DFT (r2SCAN) gives Fr2YbAgF6 in Fm-3m a V/N of 19.7 Å3/atom.
r2SCAN with HSE06 band edges gives a substitutional Nb impurity at the Zr site in Ba$_{3}$Zr$_{2}$O$_{7}$ in I4/mmm, tetragonal (at the chemical potential limit most favorable to the defect) (remark: further charges may be stable) an energy of defect formation with the Fermi level at the gap centre of -1.48 eV.
HSE06 + SOC gives BaGe$_{2}$As$_{2}$ in P4$_{2}$mc, tetragonal an intrinsic S at 900 K of -6 μV/K.
hybrid DFT (HSE06) predicts that Magnéli phase Ti$_{4}$O$_{7}$ has a net magnetization of 0.09 μ_B/atom.
r2SCAN+rVV10 predicts that InAlS$_{3}$ in Cmc2$_{1}$, orthorhombic has a per-axis rms displacement of In atoms from equilibrium at 298 K of 0.113 angstrom, a per-axis rms displacement of Al atoms from equilibrium at 298 K of 0.102 angstrom and a per-axis rms displacement of S atoms from equilibrium at 298 K of 0.098 angstrom.
DFT (r2SCAN) predicts that Tb3Ir2Ge3 in Cmcm has an EFG V$_{zz}$ (Ir) of 26.7 ×10²¹ V/m², an EFG asymmetry parameter η at the Ir site of 0.08, a magnitude of the Ir quadrupole coupling constant of 527 MHz and a highest NQR transition frequency for Ir of 264 MHz.
hybrid DFT (HSE06) predicts that a substitutional S impurity at the Se site in orthorhombic FeSe$_{2}$ has a trap level E$_{t}$ − E$_{v}$ (+/0) of 0.28 eV and a donor ionization energy (+/0) of 1.31 eV.
hybrid DFT (HSE06) predicts that Cr on Al's site in amorphous HfAl2O5 (remark: this method failed its lab check; a learned potential made the glass) has a standard deviation of the thermodynamic transition level ε(+3/+2) with respect to the VBM, over sites of 0.38 eV and a standard deviation of the thermodynamic transition level ε(+3/+1) with respect to the VBM, over sites of 0.27 eV.